DFT results

With r²SCAN on HSE06 geometries, we obtain for N on B's site next to a vacancy of B in h-BN in P63/mmc (at the measured lattice, charge 0, spin 1/2, about Cs symmetry, nucleus: B with 3 N at 1.39 to 1.47 Å, 1.39 Å from the atom with the most spin) a quadrupole coupling eQVzz/h of ¹¹B of 3.67 MHz and a net spin on the atom (in its Voronoi cell) of -0.006 electrons.